Ag2SiSe3 (100) surface in No. 44 | DFT (r2SCAN) | ionization energy 5.52 eV
Cu2Ni8Te9 in No. 75 | DFT (r2SCAN) | theoretical energy gap 0.00 eV
Pr8O7Br8 in No. 115 | hybrid DFT (HSE06) (remark: 4f levels left out) | theoretical energy gap 1.90 eV
Ca6Ag2SnTe3 in No. 12 | hybrid DFT (HSE06) | theoretical energy gap 0.23 eV
Ca6Au5Sb (013) surface in No. 71 | DFT (r2SCAN) | γ_surf 0.65 J m⁻²
NbRh4Ga3 in No. 123 | DFT (r2SCAN) | ΔE_f -0.65 eV/atom
cadmium hydroxyfluoride in No. 62 | r2SCAN+rVV10 | density 5.25 g/cm³ | cohesive energy 3.54 eV/atom
Ti3Sn2B4 in P-3m1 | DFT (PBEsol) | density 6.28 g/cm³ | energy above the convex hull of competing phases 72 meV per atom | N(E_F) 0.28 per eV per atom
BiGeTaO6 in No. 149 | DFT (r2SCAN) | rigidity modulus 70 GPa | Young's modulus E 182 GPa
barium zirconate in No. 140 | HSEsol | ΔE_f -3.52 eV/atom [experimental value: BaZrO3 (cubic, Pm-3m): formation enthalpy = -1769 kJ/mol (298 K)]
scandium vanadate in No. 12 | DFT (r2SCAN) | ΔE_f -3.12 eV/atom
BaSrTh2Sc4Pt2Ge2N2 in No. 51 | DFT (r2SCAN) | compression modulus 58 GPa
Th3Ni3Sb4 in No. 160 | DFT (r2SCAN) | volume per atom 26.5 Å^3/atom
spinel zinc gallate (100) surface | DFT (r2SCAN) (remark: may be polar) | γ_surf 1.89 J m⁻²
NaBa2BiTe in No. 129 | hybrid DFT (HSE06) | theoretical smallest direct gap 0.67 eV | theoretical band gap with SOC 0.07 eV
potassium molybdate in No. 12 | DFT (r2SCAN) | rigidity modulus 11 GPa | Young's modulus E 29 GPa
MnP-type zirconium monotelluride (101) surface | DFT (r2SCAN) (remark: on (101), with the saddle 0.33 eV below the gas) | E_a(N2(g) dissociative adsorption, r2SCAN) 0.00 eV
RbMo2O4 in No. 2 | DFT (r2SCAN) | compression modulus 97 GPa
Ti5IrO12 in No. 109 | r2SCAN+U | largest local moment 0.43 μB | saturation magnetisation μ_0M_s 0.00 T | FM stabilisation energy against the most favourable competing order -10 meV per magnetic atom
rocksalt barium oxide in No. 225 | G0W0 with the Bethe-Salpeter equation (from r2SCAN) | theoretical G0W0+BSE optical gap 3.51 eV | lowest G₀W₀-BSE excitation energy at Q = 0 3.51 eV | theoretical excitonic binding energy entering the optical bandgap 0.34 eV [experimental value: band gap = 3.8 eV (cubic, 300 K)]
CaLu2O4 (110) surface in No. 91 | DFT (r2SCAN) | ionization energy 4.99 eV
Hf2Te in No. 12 | DFT (r2SCAN) | density 11.15 g/cm³ | energy above the convex hull of competing phases 18 meV per atom | cohesive energy 5.56 eV/atom | N(E_F) 0.59 per eV per atom
CaAl2Te4 in No. 97 | DFT (r2SCAN) | theoretical energy gap 1.79 eV
CsCuThSe3 in No. 63 | DFT (r2SCAN) | volume per atom 31.1 Å^3/atom
HgBe2Te3 in No. 44 | HSE06 with spin-orbit coupling | minimum direct gap minus fundamental gap from HSE06 with spin-orbit coupling 0.42 eV | HSE06 band gap reduction due to spin-orbit coupling 0.22 eV
Mg4MnTaN6 in No. 8 | DFT (r2SCAN) | magnetic moment per atom 0.17 μ_B/atom
Nb5Si2S4 in I4/mcm | DFT (r2SCAN) | theoretical energy gap 0.00 eV
HfMo2O8 in P-31c | r2SCAN+U | theoretical smallest direct gap 3.82 eV | theoretical band gap with SOC 3.69 eV
ScAg3Hg2 in No. 12 | DFT (r2SCAN) | density 10.95 g/cm³ | cohesive energy 2.40 eV/atom | N(E_F) 0.39 per eV per atom
NiCd4 in No. 229 | DFT (r2SCAN) | volume per atom 21.8 Å^3/atom
TaMo2N4 in P-3m1, (0001) surface | DFT (r2SCAN) | vacuum work function 6.99 eV
Bi12ZnO20 in No. 197 | r2SCAN+rVV10 | volume per atom 15.2 Å^3/atom